DFT results

hybrid DFT (HSE06) gives Si on Al's site next to Y on Al's site in alpha-Al2O3 (space group R-3c) (in its lowest form at each charge) (remark: not checked against measurements) a change in formation energy at a hydrostatic volume change of -1.5% (charge +1, Fermi level at the valence band top) of 235 meV, a change in formation energy at a hydrostatic volume change of +1.5% (charge +1, Fermi level at the valence band top) of -231 meV, a change in formation energy at -2% biaxial strain in the (001) plane (charge +1, Fermi level at the valence band top) of 770 meV, a change in formation energy at +2% biaxial strain in the (001) plane (charge +1, Fermi level at the valence band top) of -512 meV, a change in formation energy at -1% strain under uniaxial stress along [100] (charge +1, Fermi level at the valence band top) of 131 meV and a change in formation energy at +1% strain under uniaxial stress along [100] (charge +1, Fermi level at the valence band top) of -94 meV.
hybrid DFT (HSE06) gives a sulfur–sulfur defect pair (SSi–SSi) in elemental silicon-I (most favourable atomic arrangement for each defect charge) a change in formation energy at a hydrostatic volume change of -1.5% (charge +2, Fermi level at the valence band top) of 10 meV, a change in formation energy at a hydrostatic volume change of +1.5% (charge +2, Fermi level at the valence band top) of -12 meV, a change in formation energy at -2% biaxial strain in the (001) plane in the most favourable orientation (charge +2, Fermi level at the valence band top) of 178 meV, a change in formation energy at +2% biaxial strain in the (001) plane in the most favourable orientation (charge +2, Fermi level at the valence band top) of 290 meV, a change in formation energy at -1% strain under uniaxial stress along [110] in the most favourable orientation (charge +2, Fermi level at the valence band top) of 80 meV and a change in formation energy at +1% strain under uniaxial stress along [110] in the most favourable orientation (charge +2, Fermi level at the valence band top) of 2 meV.